Compound & Symmetry & Case & Functional & Remark & Result \\
\hline
roterbärite (CuPdBiSe3) & - & (010) surface, t_film = 11.9 Å & EV93 & - & IP 4.69 eV \\
AgPdZnSi2 & C2 & - & hybrid DFT (HSE06) & doubtful & energy of mixing ΔE_mix (reference states: Pd2ZnSi2 and Ag2ZnSi2, both in space group C2/m) 7.329 meV atom⁻¹ \\
Cu3Ag6Pd3Sn4 & Cm & - & GAM & doubtful: it includes the strain energy of another functional's geometry & energy of mixing ΔE_mix (reference states: Cu3Ag3Sn2 and Ag3Pd3Sn2, both in space group Pmm2) -13.17 meV atom⁻¹ \\
MgZrRh & P4/nmm & In atom occupying a Mg lattice site, substituted fraction x = 1/18 & TM & doubtful: it includes the strain energy of another functional's geometry & substitution energy -0.32 eV \\
TiNb10 & C2/m & (001) surface, t_film = 6.2 Å & r2SCAN+D3(BJ)-ATM & - & surface energy σ 2.81 J m⁻² \\
Cu2Al5 & I4/mmm & - & MACE-MPA-0 (machine-learned potential) & - & V/N 14.9 Å³ per atom \\
YbCuSb & P63mc & (11-20) surface, 8.9 Å film & rMS-RPBEl & 4f levels left out & IP 3.29 eV \\
Ti2Cu3Al & Cmmm & - & DFT (r2SCAN) & - & formation enthalpy -0.18 eV per atom \\
TaVIrCo2 & Cmmm & - & PET-OMat-S (machine-learned potential) & - & V/N 13.3 Å³ per atom \\
ZnTiF6 & Fm-3m & neutral Ti self-interstitial, supercell of 32 atoms & MVS & - & net spin magnetization integrated over the cell 4 μB; largest atomic spin magnetic moment 1.654 μB \\
Li7TaO6 & R3 & S atom occupying an O lattice site (6-fold site), substituted fraction x = 1/24 & DFT (PBEsol) & - & substitution energy 3.25 eV \\
RhNi3Ge4 & Pm & neutral Ge-site vacancy (site 1 of 4), supercell of 32 atoms & hybrid DFT (HSE06) & - & density of states within about 0.4 eV of the Fermi energy 0.284 states/eV per atom \\
Ir2InO6 & P-31m & neutral He at an interstitial site, supercell of 27 atoms & DFT (r2SCAN) & - & density of states within about 0.4 eV of the Fermi energy 0.459 states/eV per atom; spin polarisation of the electronic states near the Fermi level -40.54 %; net spin magnetization integrated over the cell 8.999 μB; largest atomic spin magnetic moment 0.734 μB \\
NiSnBi & - & (11-20) surface slab, thickness t ≈ 8 Å (ordered-cell indices) & HISS & - & computed band gap 0.00 eV \\
TaMo8 & I4/mmm & (110) surface, t_film = 20.0 Å & DFT (r2SCAN) & - & E_vac − E_F 4.54 eV \\
MgCd2Zn3S6 & Cm & neutral Zn-on-Cd antisite (site 1 of 2), supercell of 36 atoms & DFT (r2SCAN) & - & avg. 1NN radial relaxation around the defect (+ outward, − inward) -0.161 Å; displacement d_max of the most displaced host atom 0.167 Å \\
Ba2SrSeO6 & Fm-3m & - & mBEEF & - & computed smallest valence-to-conduction band gap at the same k-point 3.543 eV \\
FeGe5N6O3 & P1 & close pair & DFT (r2SCAN) & - & net spin magnetization integrated over the cell 8 μB; largest atomic spin magnetic moment 3.228 μB; pair interaction energy (negative = attractive) -0.385 eV \\
GaS & R-3m & Ge atom occupying a Ga lattice site, substituted fraction x = 1/14 & r2SCAN+rVV10 & doubtful: it includes the strain energy of another functional's geometry & substitution energy 2.28 eV \\
AuCuSn2 & P-1 & In substituting for Au (site 1 of 2), 1 in 6 & DFT (r2SCAN) & - & substitution energy 0.82 eV \\
Y2AuIn8 & Cmmm & neutral Au-on-Y antisite, 33-atom cell, from the pure elements & MACE-MPA-0 (machine-learned potential) & - & defect formation energy 1.74 eV \\
In2PBi & I-42d & - & vdW-DF-C09 & doubtful: the k-points may have missed a band edge, or a crossing of bands & computed E_LUMO − E_HOMO 0.037 eV \\
Mg2Ni3In3 & P6_3/mcm & neutral H at an interstitial site, supercell of 32 atoms & hybrid DFT (HSE06) & - & density of states within about 0.4 eV of the Fermi energy 0.240 states/eV per atom \\
PtPS & P2_13 & - & DFT (PBEsol) & - & lowest optical-branch frequency at the BZ center (negative for an imaginary mode) 97.02 cm⁻¹ \\